With PBEsol, we obtain for Y diffusion along the Σ5 (210)[001] symmetric tilt grain boundary in fcc Rh (remark: the same calculation in r2SCAN missed its lab check; may depend on the cell's width) an activation energy including any defect formation (along [1-20]) of 3.98 eV, an activation energy in the easiest direction minus the bulk's of -0.56 eV and an activation energy in the easiest direction minus the bulk's, plus the segregation energy of -2.63 eV.